{"compound": "gas-phase dissociation SnMe2(NH2) → SnMe2 + NH2", "method": "B2GP-PLYP-D3(BJ)//ωB97X-D3(BJ)", "remark": "not checked against measurements", "bond dissociation energy D_0 [eV]": 2.06}
{"compound": "Si–O bond cleavage in Si(OH)3-OSi(OH)3 (a cluster model of SiO2) by OH⁻ in aqueous solution", "system": "1 M etchant, 6 more waters treated explicitly, associative channel", "method": "ωB97M-V/SMD//B3LYP-D4", "remark": "this method missed its lab check; the change with temperature is unreliable", "overall free-energy barrier ΔG‡ (80 °C, largest climb from the reactants or any earlier minimum) [kJ/mol]": 59.4, "log10 of the per-bond transition state theory rate in s⁻¹ at 80 °C in 1 M etchant": 4.1}
{"compound": "InGaZnO4", "space_group": "P2/m", "system": "Os on the Ga site (OsGa), Ga and Zn ordered in rows, charge +3, spin 1, about Cs symmetry, nucleus: Zn with 4 O at 1.91 to 2.10 Å, 3.32 Å from the atom with the most spin, mean of 2 alike", "method": "DD-PBE0 on HSE06 geometries", "remark": "the isotropic part lacks core polarization", "isotropic hyperfine coupling constant of ⁶⁷Zn [MHz]": 2.55, "b(⁶⁷Zn) (hyperfine convention A∥ = a + 2b) [MHz]": 0.30}
{"compound": "a-InZnO (In:Zn = 1:1)", "system": "O atom (bonded to 4 In; 3.80 Å from the defect) at interstitial H (charge +1; as a hydroxyl; nearest metals Zn at 2.4 Å, In at 2.5 Å, Zn at 2.6 Å, In at 2.6 Å and In at 2.7 Å)", "method": "r²SCAN", "remark": "not checked against measurements; a learned potential made the glass; without the cell's charged background, about 0.2 eV higher per unit of positive charge; with the core hole its sign may differ", "O 1s BE shift (initial state only) vs. mean O BE of the defect-free film [eV]": 0.26, "initial-state oxygen 1s core-electron binding energy minus that of the same atom without the defect [eV]": -0.08}
{"compound": "cation-anion co-doped m-HfO2 (P21/c), Y on 12.5% of cation sites, F on 6.25% of anion sites", "system": "σ = 0, single SQS configuration, Hf28Y4O60F4", "method": "r2SCAN+rVV10", "average effective coordination number of Y": 6.8, "average bond length lav of Y [Å]": 2.248, "average effective coordination number of Hf": 6.7, "average bond length lav of Hf [Å]": 2.128, "average effective coordination number of O": 3.4, "average bond length lav of O [Å]": 2.136}
{"compound": "gaseous LaCl2(OMe)⁺", "system": "doublet, cation of: dichloro(methoxo)lanthanum", "method": "ωB97X-D3(BJ)", "vibrational zero-point energy [eV]": 1.086, "harmonic frequency of the softest vibrational mode [cm^-1]": 32, "max. harmonic vib. freq. [cm^-1]": 3127}
{"compound": "aqueous reaction H2O + Sc(OH)2(OSc(OH)2(H2O))(H2O) → Sc(OH)3(H2O) + Sc(OH)3(H2O)", "system": "1 mol dm⁻³ in pure water, undissociated forms, no explicit solvent", "method": "LC-ωPBE-D3(BJ)/SMD//B3LYP-D4", "remark": "checked against only a few measurements", "G(products) − G(reactants) at 25 °C [kJ/mol]": 39.7}
{"compound": "OH-terminated α-cristobalite SiO2(101) bearing 4.9 single Si–OH groups per square nanometer", "system": "O atom (in C6H20HfN3O3Sn; bonded to H, Sn and Hf) of the adsorbed product of the step Sn-O-H* + Hf(NMe2)4 → Sn-O-Hf(NMe2)3* + HNMe2 (earlier: SnCl4 binds at O-H and loses Cl as HCl, then H2O replaces the grafted group's Cl with OH, releasing HCl (three times)), 0.61 nm⁻² coverage", "method": "HSE06 ΔSCF on r2SCAN+rVV10 geometries", "remark": "its lab check passed, but had no case like this; the product may have lower forms", "EB(O 1s) (adsorbate-free surface E_vac = 0, calibrated to one experimental line) [eV]": 537.72, "XPS chemical shift of O 1s from the substrate component [eV]": -0.23}
{"compound": "a single Ta adatom on Ti(0001)", "method": "PBEsol", "remark": "the same calculation in r2SCAN+rVV10 missed its lab check on barriers; the program warned about an electronic state", "Ea for hopping along the fast-diffusion direction [eV]": 0.064}
{"compound": "slab model of the orthorhombic Pca21 HfO2 (001) surface (free-standing, 6 cation layers)", "system": "polar c axis, 1×2 supercell, 2 OH⁻ adsorbed on the positive surface and as many H⁺ on the negative, 2 La substituting for Hf and 1 O vacancy, all per 52 Å² cell, dopants in the central layers", "method": "r2SCAN on r2SCAN+rVV10 geometries", "remark": "not checked against measurements; the doped film is only metastable; sensitive to the arrangement of H; its sign can depend on which middle layer the dopants took", "vacuum-level step change ΔΔE_vac (doped minus undoped, positive minus negative side of the polarisation) [eV]": -1.54}
{"compound": "amorphous In-Ga oxide (In:Ga = 1:1)", "system": "13 O atoms (those within 4 Å of the defect) at an O vacancy (charge 0; the missing O was bonded to 1 In and 2 Ga; nearest metals Ga at 1.7 Å, Ga at 1.7 Å, In at 2.5 Å, In at 2.9 Å and Ga at 3.2 Å)", "method": "r²SCAN", "remark": "not checked against measurements; a learned potential made the glass", "mean initial-state chemical shift in O 1s binding energy with respect to the same sites in the defect-free host [eV]": -0.06}
{"compound": "polar orthorhombic (Pca21) Hf0.5Zr0.5O2 with Ce on 12.5% of the cation sites", "system": "(111) film at -2% biaxial strain, one quasi-random Hf14Zr14Ce4O64 cell", "method": "r2SCAN+rVV10", "volumetric mass density [g/cm^3]": 8.231, "effective polar phonon wavenumber [cm^-1]": 300}
{"compound": "interstitial C near the interface of SiO2 on 4H-SiC(1-100)", "system": "0.9 Å into the 4H-SiC from interface 1, bonded to 3 C at charge +2, bonded to 3 C + 1 Si at charge -4", "method": "r²SCAN", "remark": "one site in one model; includes a wider rearrangement of the stack; the defect moves or rebonds away from this site; the same calculation in HSE06 missed its lab check", "U_eff = E(q+1) + E(q−1) − 2E(q) at q = +1 [eV]": 1.19, "U_eff = E(q+1) + E(q−1) − 2E(q) at q = 0 [eV]": 1.27}
{"compound": "AlH* on Ir(111)", "method": "optB88-vdW//rev-vdW-DF2", "remark": "the same calculation in rev-vdW-DF2 missed its lab check", "E_form (ref. Al(s), H2(g)) [eV]": -1.80}
{"compound": "the gas-phase reaction V(NtBu)(OtBu)3 → V(NtBu)(OH)(OtBu)2 + Me2C=CH2", "method": "PBE0-D3(BJ)", "remark": "not checked against measurements", "single-step barrier height in enthalpy at 298 K [kJ/mol]": 218.2, "entropy of activation at 298 K and 1 bar (one step) [J/(mol K)]": 28}
{"compound": "the aqueous cleavage of the B-O bond of B(OH)2-OSi(OH)3 (a cluster model of borosilicate glass) by H3PO4", "system": "2 further explicit waters, etchant at 1 mol/L, associative path", "method": "LC-ωPBE-D3(BJ)/SMD//B3LYP-D4", "remark": "this method missed its lab check", "relative Gibbs energy of the pre-reactive complex (25 °C, separated reactants as zero) [kJ/mol]": 14.7, "Gibbs free energy change at 25 °C from the separated reactants to transition state 1 (B-O bond-forming step) [kJ/mol]": 33.0, "Gibbs free energy of the first intermediate (adduct) relative to the separated reactants at 25 °C [kJ/mol]": 22.0, "ΔG of the second intermediate vs. separated reactants (adduct, 25 °C) [kJ/mol]": 41.2, "Gibbs free energy of TS3 (B-O bond cleavage) relative to the separated reactants at 25 °C [kJ/mol]": 54.1, "ΔG of the product complex vs. separated reactants (25 °C) [kJ/mol]": 30.8}
{"compound": "polar orthorhombic (Pca21) ZrO2 with Mg on 3.12% of the cation sites and compensating vacancies on 1.56% of the O sites", "system": "(001) film at +3% biaxial strain, one quasi-random Zr31MgO63 cell", "method": "r2SCAN+rVV10", "volumetric mass density [g/cm^3]": 5.660, "effective polar phonon wavenumber [cm^-1]": 272}
{"compound": "gaseous WHCl5⁻", "system": "doublet, anion of: pentachlorohydridotungsten", "method": "ωB97X-D3(BJ)", "vibrational zero-point energy [eV]": 0.363, "harmonic frequency of the softest vibrational mode [cm^-1]": 39, "max. harmonic vib. freq. [cm^-1]": 2073}
{"compound": "rutile SnO2", "system": "Zn on the Sn site (ZnSn), in the q = -2 charge state", "method": "HSE06", "zinc–oxygen distance for the 2 closest oxygen neighbors [Å]": 2.09, "spring constant along the Zn–O axis for each of the 2 nearest O atoms [eV/Å²]": 2.1, "interatomic distance r(Zn–O) to the 3rd through 6th closest O atoms [Å]": 2.12, "radial force constant per pair for the 3rd to 6th shortest Zn–O distances [eV/Å²]": 1.5}
{"compound": "non-crystalline Si4O5N2", "system": "one Ne atom, at the minimum-energy site of one simulation cell, centre 2.79 Å from the closest atom of the guest-free glass, closest contact Ne···O = 2.82 Å", "method": "PBE0-D3(BJ) on r2SCAN+rVV10 geometries", "remark": "not checked against measurements; a learned potential made the glass", "ΔE_sol (free gas → dissolved state, negative if exothermic) [eV]": -0.04}
{"compound": "MoSF → MoS + F (gas phase)", "method": "ωB97M-V//ωB97X-D3(BJ)", "remark": "not checked against measurements", "bond dissociation energy D_0 [eV]": 5.66}
{"compound": "bilayer 3R-MoSe2 with stacking sequence AbA-BcB from bottom to top", "system": "biaxial strain ε = +2%, site order: bottom to top, uppercase = anion", "method": "optB86b-vdW", "remark": "not checked against measurements; sensitive to the choice of valence shells", "spacing of the atomic planes bounding the van der Waals gap [Å]": 3.125}
{"compound": "extra O atom at an interstitial site in a stack of amorphous Al2O3 between TiN(001) electrodes", "system": "2.5 Å into the electrode, measured from interface 1, 8.6×10¹³/cm²", "method": "HSE06", "remark": "one site in one model; the defect moves or rebonds away from this site; includes a wider rearrangement of the stack; only its sign was checked against measurements", "ΔΦB,n (> 0 when the effective work function increases) [eV]": -0.10}
{"compound": "Hf2Si", "space_group": "I4/mcm", "system": "0.2 at.% Si-rich", "method": "r2SCAN + dilute-defect thermodynamics", "remark": "this method missed its lab check on diffusion in compounds; a lower path may exist", "Q_eff (Hf interstitial, ∥ c, 300 °C), formation plus migration [eV]": 9.09}
{"compound": "amorphous In-Ga-Zn oxide (In:Ga:Zn = 10:1:1)", "system": "O atom (neighbours In at 2.06 Å (which has 5 O), In at 2.08 Å (6 O), In at 2.13 Å (5 O)), defect-free, quenched sample 1, 1 eV broadening, energy scale calibrated to ZnO's measured peak", "method": "r2SCAN with half a core hole", "remark": "not checked against measurements; a learned potential made the glass", "maximum cross-section σ_max of the 1st of 3 O K-edge absorption peaks [Mb]": 1.30, "X-ray absorption cross-section σ at the 2nd of 3 O K-edge peaks [Mb]": 0.80, "O K-edge absorption cross section at the 3rd of 3 peaks [Mb]": 0.60}
{"compound": "gaseous Ta(iPr-famd)(NMe2)3(N3)", "system": "from the crystal with space group P212121, 4 formula units per primitive cell", "method": "rev-vdW-DF2", "total dipole moment μ_tot [D]": 4.46, "average tantalum–nitrogen bond length [Å]": 2.104}
{"compound": "IrI3", "space_group": "Fddd", "method": "RPBE//rev-vdW-DF2", "remark": "not checked against measurements", "free energy of formation at 200 °C from solid iridium and I2 gas at 1 bar, with harmonic phonons [eV/atom]": 0.206, "free energy of formation at 300 °C from solid iridium and I2 gas at 1 bar, with harmonic phonons [eV/atom]": 0.268, "free energy of formation at 400 °C from solid iridium and I2 gas at 1 bar, with harmonic phonons [eV/atom]": 0.330}
{"compound": "bare Ru(0001)", "system": "band of the symmetric C-H stretch of CH3 bonded to N (4 modes per cell) at the reacting site after the step Hf(NMe2)4 → Hf(NMe2)3* + NMe2*, 1.0 nm² cell", "method": "PBEsol", "remark": "such values missed their lab check in r2SCAN+rVV10; the product may have lower forms", "intensity-weighted mean harmonic frequency [cm^-1]": 2839}
{"compound": "a free-standing (110) film of 4 cation layers cut from tetragonal (P42/nmc) Hf0.5Zr0.5O2", "system": "indexed on a 3.6 × 3.6 × 5.2 Å cell, Hf and Zr in alternate planes, with 2 H2O taken up on each face per 26 Å² cell", "method": "r2SCAN on r2SCAN+rVV10 geometries", "remark": "the same calculation in r2SCAN+rVV10 missed its lab check; the bare film was held to its symmetry", "E_ads per H2O on the clean slab (negative if exothermic) [eV]": -1.968}
{"compound": "AlN:In (8.33 cat%), layered hexagonal structure with the layers fixed flat", "system": "εxx = εyy = -3% referred to the wurtzite phase's (0001) plane, one SQS realization, Al44In4N48", "method": "PBEsol", "remark": "not checked against measurements", "energy difference from the wurtzite film, E − E_film(wurtzite) [meV per formula unit]": 694.5}
{"compound": "the aqueous cleavage of the P-O bond of PO(OH)2-OSi(OH)3 (a cluster model of phosphosilicate glass) by water", "system": "3 further explicit waters, in pure water, an alternative to the lowest path found, direct path with no adduct", "method": "r2SCAN-D4/SMD//B3LYP-D4", "remark": "this method missed its lab check", "overall free-energy barrier ΔG‡ (25 °C, largest climb from the reactants or any earlier minimum) [kJ/mol]": 145.2}
{"compound": "molybdenite (MoS2)", "space_group": "P63/mmc", "system": "Ni interstitial (Ni_{i}), using elemental reference phases for the atomic chemical potentials", "method": "HSE06", "remark": "a lower state may be missing; a hybrid suits this metal reservoir poorly; not checked against measurements", "ΔHf (EF = E_VBM + Eg/2) [eV]": 0.50, "most stable charge state with the Fermi level at midgap [e]": 0.00, "energy of formation for net charge +1 with the electron chemical potential at the VBM [eV]": 0.01, "energy of formation for net charge 0 with the electron chemical potential at the VBM [eV]": 0.50}